| Crystal | Space group | Case | Theory | Remark | Result | experiment |
|---|---|---|---|---|---|---|
| LaCu2Si | R-3m | - | rSCAN | doubtful: it includes the strain energy of another functional's geometry | formation energy -0.41 eV/atom | - |
| TaNbWC2 | P2/m, monoclinic | - | PBEsol | - | density 13.15 g/cm³; mean distance to the nearest neighbour 2.144 Å; lattice constant a 5.338 Å; lattice constant b 3.084 Å; lattice constant c 7.603 Å; β of the conventional cell 103.6 ° | - |
| BaHfAs2O8 | P-3 | - | SCAN | doubtful: it includes the strain energy of another functional's geometry | formation energy -2.46 eV/atom | - |
| Ir2Cu2Ni | C2/m | - | r²SCAN+SOC | - | net magnetic moment 0.10 μB/atom | - |
| HfTi2In | P4/mmm | - | PET-MAD-S 1.6 (machine-learned potential) | - | elastic constant C44 61.44 GPa; Poisson's ratio (Hill average) 0.298; longitudinal speed of sound in a polycrystal 4.339 km/s; transverse speed of sound in a polycrystal 2.327 km/s; elastic Debye temperature 289.3 K | - |
| ordered BeSn0.5Si0.5As2 | I-4, tetragonal | +1.6% biaxial strain in the (110) plane | PBEsol | - | volume 20.8 Å³/atom | - |
| LiAg2Si | Fm-3m, cubic | - | PBEsol | - | lowest optical phonon at the zone centre (negative if imaginary) 105.0 cm⁻¹ | - |
| ordered Cs0.5Na0.5AgSe | P-3m1, trigonal | - | PBEsol | doubtful: the gap is so narrow that the bands may be crossed or inverted | calculated band gap 0.11 eV | - |
| LaInF6 | Fm-3m, cubic | +1% biaxial strain in the (001) plane | r2SCAN | without LO-TO splitting | highest zone-center phonon frequency 574 cm-1 | - |
| hcp zinc | P63/mmc, hexagonal | started as hcp | r2SCAN | - | phonon-limited resistivity at 300 K 6.2 μΩ cm | resistivity = 5.92 μΩ cm (hexagonal, 298 K) |
| NbNi2 | Fd-3m | - | vdW-DF | without LO-TO splitting | highest zone-center phonon frequency 350 cm-1 | - |
| Nb3Rh | Pm-3n | -1% uniaxial strain along [110] | optPBE-vdW | - | density of states within about 0.2 eV of the Fermi level 0.814 states/eV per atom; energy relative to the unstrained cell 1.161 meV/atom; uniaxial stress, positive in tension -1.932 GPa | - |